DFT results

HfZr₃Pd₂ intermetallic in #99 by MS-B86bl -> V/N 19.8 Å^3/atom
RuAuSn₄ intermetallic in #123 by HSE06 -> V/N 22.6 Å^3/atom